Calculated properties

* Hf2ZrN2 (hafnium zirconium nitride) (space group R3m, rhombohedral), (11-20) surface, film thickness 9.6 Å: HSE12s calculated bandgap energy 0.00 eV